Computed values

crystal & space group & system & functional & remark & surface energy γ [J/m²] \\
\hline
La2PtSe & P63/mmc & (11-20) surface, 10.3 Å film & PBEsol & - & 1.0 \\
KMnF3 (potassium manganese fluoride) & P21/m & (0 0 1) slab, film thickness 8.8 Å & PET-OMat-S (machine-learned potential) & not the ground state & 0.4 \\
LaRhSn & P-62m & (10-10) slab, film thickness 6.4 Å & PBEsol & - & 1.2 \\
AlNTaTi & P-6m2 & (11-20) slab, film thickness 7.5 Å & HSE06 & doubtful: it includes the strain energy of another functional's geometry & 2.4 \\